Si-I, Au_Si–Mnᵢ, charge 0, spin 2, about Cs symmetry, nucleus: Si with 4 Si at 2.32 to 2.36 Å, 4.83 Å from the atom with the most spin; DD-PBE0 on HSE06 geometries (remark: sensitive to the k-mesh; the isotropic part lacks core polarization); Fermi-contact hyperfine coupling a for silicon-29: -12.4 MHz; silicon-29 dipolar hyperfine coupling constant (A∥ − A_iso)/2: -1.61 MHz
beta-Si3N4 (space group P63/m), Tc on Si's site, charge -2, spin 1/2, about C1 symmetry, nucleus: Si with 4 N at 1.65 to 1.76 Å, 3.03 Å from the atom with the most spin; PBEsol on HSE06 geometries (remark: the isotropic part lacks core polarization); Fermi-contact hyperfine coupling a for silicon-29: -37.7 MHz; silicon-29 dipolar hyperfine coupling constant (A∥ − A_iso)/2: -1.30 MHz
4H-SiC (space group #186), phosphorus incorporated on the carbon sublattice complexed with vanadium incorporated on the silicon sublattice, 4H polytype, charge +1, spin 1/2, on the quasi-cubic site of C and the quasi-cubic site of Si, about Cs symmetry, nucleus: Si with 4 C at 1.86 to 1.89 Å, 3.22 Å from the atom with the most spin, mean of 2 alike; r2SCAN on HSE06 geometries (remark: the isotropic part lacks core polarization); Fermi-contact hyperfine coupling a for silicon-29: -10.7 MHz; silicon-29 dipolar hyperfine coupling constant (A∥ − A_iso)/2: -0.95 MHz
zinc-blende Si₀.₅Ge₀.₅, Sn_Ge–Vac_Si, an ordered alloy, charge -1, spin 1/2, about Cs symmetry, nucleus: Si with 4 Ge at 2.39 to 2.40 Å, 7.14 Å from the atom with the most spin, mean of 2 alike; PBEsol on HSE06 geometries (remark: sensitive to the k-mesh; the isotropic part lacks core polarization); Fermi-contact hyperfine coupling a for silicon-29: -3.23 MHz; silicon-29 dipolar hyperfine coupling constant (A∥ − A_iso)/2: -1.80 MHz